Relaxed structures from a DFT study of W on Si's site in GeSi3 (P-4m2)

They can include metastable forms and reference structures, such as a clean host or a free molecule. Learned potentials proposed many of the starting structures, and made any amorphous part.

A periodic cell (Ge12Si35W, charge +2), relaxed in r2SCAN with forces of up to 0.14 eV/Å left:
48
Lattice="-3.8855 -7.7711 -5.4926 3.8855 -7.7711 5.4926 -7.7711 3.8855 5.4926" pbc="T T T"
Si -5.897 -5.834 -2.719
W -1.988 -5.742 -2.729
Si -1.95 -11.654 -1.392
Si -5.836 -7.779 -1.399
Si -1.935 -7.788 -1.401
Si -5.829 -3.876 -1.412
Si -1.919 -3.725 -1.336
Ge -3.918 -7.784 0.019
Ge -7.772 -3.93 -0.03
Ge -3.907 -3.902 0.011
Si -0.109 -13.618 1.379
Si -3.885 -9.732 1.403
Si -0.013 -9.706 1.407
Si -7.755 -5.848 1.401
Si -3.873 -5.839 1.411
Si -0.002 -5.827 1.426
Si -7.748 -1.98 1.417
Si -3.874 -1.942 1.395
Si 0.006 -1.928 1.432
Si -5.832 -9.721 2.732
Si -1.943 -9.709 2.741
Si -9.693 -5.841 2.724
Si -5.821 -5.84 2.735
Si -1.938 -1.948 2.749
Si -1.947 -5.83 2.753
Si -5.793 -1.951 2.763
Si -5.829 -11.66 4.068
Si -5.828 -7.784 4.074
Si -1.937 -7.784 4.093
Si 1.931 -7.736 4.098
Si -5.815 -3.901 4.084
Si -1.935 -3.885 4.092
Si -5.814 0 4.082
Ge -3.893 -7.754 5.473
Ge -0.004 -7.778 5.493
Ge -7.756 -7.735 5.48
Ge -7.737 -3.876 5.498
Ge -3.876 -3.9 5.477
Ge -0.003 -3.897 5.496
Ge -7.724 0 5.513
Ge -3.889 -0.022 5.489
Ge -7.757 3.851 5.463
Si -3.874 -5.833 6.888
Si -0.028 -5.84 6.883
Si -3.888 -1.958 6.9
Si -5.823 -5.762 8.198
Si -1.952 -5.833 8.233
Si -5.821 -1.923 8.235

A periodic cell (Ge12Si35W, charge +1, atomic moments summing to 1 μB), relaxed in r2SCAN:
48
Lattice="-3.8855 -7.7711 -5.4926 3.8855 -7.7711 5.4926 -7.7711 3.8855 5.4926" pbc="T T T"
Si -5.869 -5.834 -2.75
W -1.954 -5.812 -2.727
Si -1.949 -11.666 -1.407
Si -5.828 -7.772 -1.399
Si -1.943 -7.843 -1.355
Si -5.825 -3.891 -1.405
Si -1.941 -3.791 -1.349
Ge -3.883 -11.655 -0.002
Ge -3.907 -7.784 0.024
Ge -7.763 -3.903 -0.021
Ge -3.903 -3.878 0.022
Si -0.079 -13.605 1.375
Si -3.902 -9.729 1.423
Si -0.004 -9.72 1.415
Si -7.767 -5.836 1.401
Si -3.885 -5.829 1.412
Si 0.008 -5.825 1.401
Si -7.712 -1.94 1.377
Si -3.874 -1.932 1.412
Si 0.013 -1.932 1.421
Si -1.945 -9.717 2.742
Si -9.703 -5.843 2.735
Si -5.831 -5.829 2.741
Si -1.932 -5.822 2.73
Si -1.926 -1.937 2.743
Si -5.84 -9.723 2.753
Si -5.8 -1.938 2.752
Si -5.834 -11.666 4.094
Si -5.83 -7.772 4.087
Si -1.929 -7.766 4.078
Si 1.934 -7.759 4.086
Si -5.821 -3.887 4.09
Si -1.934 -3.885 4.089
Si -5.828 0.004 4.09
Ge -3.873 -7.75 5.464
Ge 0.001 -7.769 5.487
Ge -7.775 -7.749 5.471
Ge -7.751 -3.894 5.498
Ge -3.877 -3.884 5.478
Ge -7.75 0.017 5.497
Ge -3.884 -0.002 5.48
Si -3.894 -5.824 6.891
Si -0.029 -5.832 6.894
Si -3.888 -1.945 6.9
Si -5.832 -5.803 8.223
Si -1.962 -5.827 8.23
Si -5.828 -1.939 8.234
Ge -3.892 -3.908 10.961
